Compound; Case; Functional; Remark; Result
unsupported (112) nanosheet comprising 16 cationic layers of t-HfO2 (P42/nmc); 3.6 x 3.6 x 5.2 Å reference cell for hkl, uncovered surfaces, symmetry kept fixed; r2SCAN+rVV10; "this method missed its lab check; keeps its phase only while its symmetry is held"; "percent change in the distance between cation planes 7 and 8 with respect to the bulk (counting inward from each surface and averaging the two) 0.0 %; percent change in the distance between cation planes 8 and 9 with respect to the bulk (counting inward from each surface and averaging the two) 0.0 %"
vacuum-separated Hf0.5Zr0.5O2 (110) slab containing 8 cation layers and constructed from the monoclinic structure (space group P21/c); alternate-plane Hf/Zr ordering, ε_biaxial = +1.5%, bare surfaces; r2SCAN+rVV10; this method missed its lab check; expansion (+) or contraction (−) of the 7–8 cation layer spacing relative to bulk (numbering starts at the face with the higher vacuum level) -17.3 %
substrate-free ZrO2 film with a thickness of 8 cation layers, cut parallel to the (101) plane of the polar Pca21 crystal; polarization along c, H2O adsorbed on both sides, 1 per side per 37 Å² surface cell; r2SCAN+rVV10; "not checked against measurements; it may have no barrier to the lower form; only metastable"; relaxation of the metal-layer spacing d_7,8 compared with the bulk crystal (first layer on the positive side of the polarization) -8.8 %
16-cation-layer free-standing (11-20) slab of hexagonal wurtzite GaN (P63mc); pristine surface; r2SCAN+rVV10; this method missed its lab check; "percent change in the distance between cation planes 7 and 8 with respect to the bulk (counting inward from each surface and averaging the two) -0.1 %; percent change in the distance between cation planes 8 and 9 with respect to the bulk (counting inward from each surface and averaging the two) -0.1 %"